Simulation summary

When the PtCu<sub>2</sub>Al<sub>2</sub>(11-20) surface (P3m1, #156) (slab thickness = 8.1 Å) is calculated with BLYP (remark: doubtful: it includes the strain energy of another functional's geometry), the surface energy σ is 0.81 J/m^2.